[PBEsol] amorphous SiO2 with 4.1 OH per nm², band of the O-H stretch of weakly hydrogen-bonded OH bonded to Si (one mode per cell) at the reacting site before the step O-H* + O-Hf(NEtMe)3* → (O)2Hf(NEtMe)2* + HNEtMe (earlier: Hf(NEtMe)4 binds at O-H and loses NEtMe as HNEtMe), 1.5 nm² cell (remark: not checked against measurements; one small patch, and a learned potential made the glass): IR intensity per cell with the field normal to the surface = 4.0 km/mol
[rev-vdW-DF2] H-passivated Si(100)-2×1 surface made up of H–Si–Si–H dimers, band of the Hf-N stretch of N bonded to two C and Hf (mixed with the rock of CH3 bonded to N; 2 modes per cell) at the reacting site after the step Si-H* + HfCp(NMe2)3 → Si-Hf(C5H5)(NMe2)2* + HNMe2, in-plane cell area of 1.2 nm² (remark: not checked against measurements; the product may have lower forms): IR intensity per cell with the field normal to the surface = 0.7 km/mol